{"compound": "Co", "space_group": "P63/mmc", "system": "Bi on Co's site at the basal ⟨a⟩ edge dislocation, Burgers vector 1/3⟨11-20⟩, line along ⟨1-100⟩, glide plane (0001), one defect per 8.7 Å of line", "method": "r²SCAN on RPBE geometries", "remark": "this method missed its lab check in other metals; this method wrongly puts fcc cobalt below hcp", "E_b to the dislocation, positive if attractive [eV]": 0.50}
{"compound": "GaAs (gallium arsenide)", "space_group": "F4̄3m", "system": "As on the Ga sublattice at the As-terminated core of the Frank partial dislocation of vacancy character, b = 1/3⟨111⟩, line direction ⟨110⟩, stacking fault on (111), lowest-energy core structure found, one defect per 16.0 Å of dislocation line", "method": "dielectric-dependent r²SCAN hybrid on r²SCAN geometries", "remark": "the same calculation in r2SCAN missed its lab check in Si; the clean core has a lower form, which was corrected for", "dislocation binding energy with the Fermi level at the middle of the band gap, positive if attractive, defect charge +1 in the bulk and 0 at the dislocation core [eV]": 1.46}
{"compound": "SiC", "space_group": "P63mc", "system": "In on Si's site at the C core of the basal 90° Shockley partial, 4H polytype, Burgers vector 1/3⟨1-100⟩, line along ⟨11-20⟩, glide plane (0001), core structure: glide set, with the single-period reconstruction, one defect per 12.3 Å of line", "method": "HSE06 on r²SCAN geometries", "remark": "the same calculation in r2SCAN missed its lab check in Si", "dislocation binding energy of the defect with charge -1, positive if attractive [eV]": 1.10, "dislocation binding energy of the defect with charge 0, positive if attractive [eV]": 1.45}
{"compound": "Zr", "space_group": "P6₃/mmc", "system": "Zr-site Sn at an ⟨a⟩ edge dislocation of the prismatic slip system, b = 1/3⟨11-20⟩, ξ ∥ [0001], gliding on (11̄00), periodic images of the defect 10.2 Å apart along the line", "method": "DFT (PBEsol)", "remark": "the same calculation in r2SCAN missed its lab check in other metals", "E_b to the dislocation, positive if attractive [eV]": 0.22}
{"compound": "GaN (gallium nitride)", "space_group": "P6₃mc", "system": "substitutional Sn on the Ga site at a perfect basal ⟨a⟩ screw dislocation, Burgers vector 1/3⟨11-20⟩, line along ⟨11-20⟩, core structure: shuffle set, in the middle of a six-membered ring, one defect per 12.7 Å of line", "method": "DFT (r2SCAN)", "remark": "this method missed its lab check in Si", "defect–dislocation binding energy at E_F = E_V + 0.16 eV, positive for attraction [eV]": 0.55, "defect–dislocation binding energy at E_F = E_V + 2.15 eV, positive for attraction [eV]": 0.55}
{"compound": "C", "space_group": "Fd3̄m", "system": "N interstitial at the 90° Shockley partial dislocation, Burgers vector 1/6⟨112⟩, line along ⟨110⟩, glide plane (111), core structure: glide set, with the double-period reconstruction, one defect per 10.1 Å of line", "method": "HSE06 on r²SCAN geometries", "remark": "the same calculation in r2SCAN missed its lab check in Si; the core shifts or is rebuilt, so it depends on the defects' spacing", "defect–dislocation binding energy at E_F = E_V + 0.01 eV, positive for attraction [eV]": 7.57, "defect–dislocation binding energy at E_F = E_V + 4.81 eV, positive for attraction [eV]": 6.29}
{"compound": "Si", "space_group": "Fd3̄m", "system": "Ca interstitial at the 90° Shockley partial dislocation, Burgers vector 1/6⟨112⟩, line along ⟨110⟩, glide plane (111), core structure: glide set, with the double-period reconstruction, one defect per 15.4 Å of line", "method": "dielectric-dependent r²SCAN hybrid on r²SCAN geometries", "remark": "the same calculation in r2SCAN missed its lab check", "dislocation binding energy of the defect with charge +2, positive if attractive [eV]": 2.09}
{"compound": "AlAs", "space_group": "F-43m", "system": "interstitial Zn at the As core of the 90° Shockley partial, Burgers vector 1/6⟨112⟩, line along ⟨110⟩, glide plane (111), core structure: glide set, with the double-period reconstruction, one defect per 16.1 Å of line", "method": "DFT (r2SCAN)", "remark": "this method missed its lab check in Si; the core shifts or is rebuilt, so it depends on the defects' spacing; includes the potential of a charged line, which depends on the cell", "dislocation binding energy with the Fermi level at the middle of the band gap, positive if attractive, defect charge +2 in the bulk and -2 at the dislocation core [eV]": 2.35}
{"compound": "AsB", "space_group": "F4̄3m", "system": "Fe_B substitutional defect at a 30° Shockley partial with B core, Burgers vector 1/6⟨112⟩, line along ⟨110⟩, glide plane (111), core structure: glide set, with its core atoms paired along the line, one defect per 13.5 Å of line", "method": "dielectric-dependent r²SCAN hybrid on r²SCAN geometries", "remark": "the same calculation in r2SCAN missed its lab check in Si", "dislocation binding energy with the Fermi level at the middle of the band gap, positive if attractive, defect charge -1 in the bulk and 0 at the dislocation core [eV]": 1.02}
{"compound": "GaSb (gallium antimonide)", "space_group": "F4̄3m", "system": "P_Sb substitutional defect at a 30° Shockley partial with Sb core, Burgers vector 1/6⟨112⟩, line along ⟨110⟩, glide plane (111), core structure: glide set, with its core atoms paired along the line, one defect per 17.3 Å of line", "method": "DFT (r2SCAN)", "remark": "this method missed its lab check in Si", "defect–dislocation binding energy at E_F = E_V + 0.09 eV, positive for attraction [eV]": 0.27, "defect–dislocation binding energy at E_F = E_V + 0.36 eV, positive for attraction [eV]": 0.27}
{"compound": "GaP (gallium phosphide)", "space_group": "F4̄3m", "system": "Ni in an interstitial site at the Ga core of the perfect 60° dislocation, Burgers vector 1/2⟨110⟩, line along ⟨110⟩, glide plane (111), core structure: glide set, with a 5/7 ring and a single period, one defect per 15.4 Å of line", "method": "DFT (r2SCAN)", "remark": "this method missed its lab check in Si", "dislocation binding energy of the defect with charge 0, positive if attractive [eV]": 0.76}
{"compound": "Pd", "space_group": "Fm3̄m", "system": "substitutional In on the Pd site at the 1/2⟨110⟩ edge dislocation, b = 1/2⟨110⟩, ξ ∥ ⟨112⟩, (111) glide plane, defect repeated periodically every 9.5 Å along the line", "method": "RPBE on PBEsol geometries", "remark": "the same calculation in r2SCAN missed its lab check in other metals", "E_b to the dislocation, positive if attractive [eV]": 0.14}